{"formula": "V_O near the SiO2/GaN(1-100) interface", "case": "a-SiO2 side, 2.3 Å from interface 1, site with 2 Si nearest neighbors", "xc": "HISS", "remark": "one site in one model; the same calculation in HSE06 missed its lab check", "+2/0 CTL relative to the GaN VBM [eV]": 1.77}